Calculated properties

Q: What does ωB97M-V//r2SCAN+rVV10 give for the reaction Mo(CO)6 → Mo(CO)5* + CO on H-capped silicon (100)-(2×1) surface, one H on each atom of the dimers (1.18 nm² cell) (remark: r2SCAN+rVV10 missed its lab check on barriers)?
A: The activation energy from the adsorbed state is 1.39 eV and the transition-state energy relative to the separated reactants is 0.88 eV.